Calculated properties

Q: What does SevenNet-0 (machine-learned potential) give for ordered ZnTe0.5Se0.5 (P-4m2, No. 115)?
A: The mixing enthalpy with respect to F-43m ZnTe and F-43m ZnSe is 20.25 meV/atom.